First-principles data

[EAM (force field)] MoW4Ta5 (P4/mmm, No. 123): volume = 17 A^3/atom
[HISS] Ti4PbCaBa2O12 (Fmm2, No. 42): volume = 12 A^3/atom
[PBEsol] Pd6Al5 (Immm): volume = 15 A^3/atom
[PET-OMat-S (machine-learned potential)] PtPd5Yb2 (I4/mmm, No. 139): volume = 17 A^3/atom
[HSE06] Rh7CoW (Fmm2, No. 42): volume = 14 A^3/atom
[r²SCAN+D3(BJ)] GaCl (C2/m): volume = 27 A^3/atom
[r²SCAN+rVV10] CoCuAl2 (Fm-3m): volume = 12 A^3/atom
[SCAN+rVV10] PtTeCl2 (P-1, No. 2): volume = 24 A^3/atom
[r²SCAN+D3(BJ)] IrLa3 (Pnma, No. 62): volume = 31 A^3/atom
[OFR2] SnLu2Te (I-42d, No. 122): volume = 38 A^3/atom
[r2SCAN] Ga2Zr4BC (P2/m, No. 10): volume = 17 A^3/atom
[PET-MAD-S 1.6 (machine-learned potential)] Fr3K2AgP2 (R-3m): volume = 36 A^3/atom